[PBEsol] tetragonal polymorph of Hf0.5Zr0.5O2 (P42/nmc) with 3.12% of its cation sites taken by Ge and 3.12% by Ce, cell and ions relaxed to zero stress, single Hf15Zr15GeCeO64 SQS cell (remark: not checked against measurements): mean optical permittivity = 5.45
[r2SCAN] H interstitial in an amorphous In-Si mixed oxide (In:Si = 14:1 by moles of metal), in charge state +1, bonded as H–O(In)2 with O–In distances 2.12, 2.22 Å, next O 1.69 Å from H (remark: a learned potential made the glass; this method's wavenumbers just missed their lab check): harmonic O-H stretch wavenumber = 3118 cm-1, O-H bond length = 0.994 Å, Bader charge of H = 0.62 e